{"compound": "ZnBiI", "space_group": "Cmcm", "system": "uniaxial strain ∥ [001]: +0.8%", "method": "DFT (LDA)", "atomic volume [Å^3/atom]": 34.1}
{"compound": "In5NP2As2", "space_group": "R3m", "system": "ε_biax = -2.4% in the (0001) plane", "method": "DFT-PBEsol", "atomic volume [Å^3/atom]": 23.6}
{"compound": "TaVSi2As2", "space_group": "P4mm", "method": "WC", "atomic volume [Å^3/atom]": 15.1}
{"compound": "Cs3AgF4", "space_group": "Immm", "method": "PET-MAD-S 1.6 (machine-learned potential)", "atomic volume [Å^3/atom]": 24.3}